Simulation summary

Q: What does r2SCAN give for TlSb3(N3)12 (space group P1)?
A: The high-frequency dielectric constant ε∞ (r2SCAN) is 4.46.

Q: What does r2SCAN give for pyrite-type SnO2 (space group Pa-3)?
A: The high-frequency dielectric constant ε∞ (r2SCAN) is 4.77.
Experimentally, SnO2 (rutile, P42/mnm) has an electronic permittivity of 3.92 (low temperature).

Q: What does r2SCAN give for double perovskite Cs2LiLuCl6?
A: The high-frequency dielectric constant ε∞ (r2SCAN) is 2.89.

Q: What does r2SCAN give for Ca4BiI5 (space group C2/m)?
A: The high-frequency dielectric constant ε∞ (r2SCAN) is 4.51.

Q: What does r2SCAN give for O3-NaScO2?
A: The high-frequency dielectric constant ε∞ (r2SCAN) is 3.56.

Q: What does r2SCAN give for ScIn3Se6 (space group R3)?
A: The high-frequency dielectric constant ε∞ (r2SCAN) is 10.07.

Q: What does r2SCAN give for LiTlCu2Cd2In2S8 (space group Pmm2)?
A: The high-frequency dielectric constant ε∞ (r2SCAN) is 8.88.

Q: What does r2SCAN give for LiNdSe2 (space group R-3m)?
A: The high-frequency dielectric constant ε∞ (r2SCAN) is 6.37.

Task: estimate the r2SCAN result for Na2TiS3 (space group C2/m).
Answer: high-frequency dielectric constant ε∞ (r2SCAN) 7.40

Q: What does r2SCAN give for ZnSiN2 (space group Pca21)?
A: The high-frequency dielectric constant ε∞ (r2SCAN) is 4.83.

Task: estimate the r2SCAN result for Ba10CuB5N12 (space group C2/m).
Answer: high-frequency dielectric constant ε∞ (r2SCAN) 5.12

Task: estimate the r2SCAN result for ScAlO3 (space group R3c).
Answer: high-frequency dielectric constant ε∞ (r2SCAN) 3.91

Q: What does r2SCAN give for Li2ZnSiC2 (space group I-42d)?
A: The high-frequency dielectric constant ε∞ (r2SCAN) is 7.69.

Task: estimate the r2SCAN result for Li4Mg3O5 (space group R-3m).
Answer: high-frequency dielectric constant ε∞ (r2SCAN) 2.91

Task: estimate the r2SCAN result for Si3C3H4 (space group C222_1).
Answer: high-frequency dielectric constant ε∞ (r2SCAN) 4.03

Q: What does r2SCAN give for ordered Zn2In0.75Ga1.25O5 (space group P6_3/mmc)?
A: The high-frequency dielectric constant ε∞ (r2SCAN) is 4.08.